We ran Stillinger-Weber (force field) on trigonal HgZn5SeTe5 [P3m1, No. 156] and found that its bulk modulus is 53 GPa.
When cubic CdS (cadmium(II) sulfide) [Fm-3m, No. 225] (lattice fixed to that of MnS) is calculated with GGA-PBE, the bulk modulus is 156 GPa. Experiment gives unstrained CdS (wurtzite, P63mc) a bulk modulus of 62 GPa (298 K).
We ran PET-OMat-S (machine-learned potential) on In2GaNSb2 [Imm2] (remark: doubtful: it relaxed to a cell whose proportions differ from the given one's by over 8%) and found that its bulk modulus is 48 GPa.
When orthorhombic MgSiAs2 (magnesium silicon arsenide) [Pna21, No. 33] is calculated with MACE-MPA-0 (machine-learned potential), the bulk modulus is 66 GPa.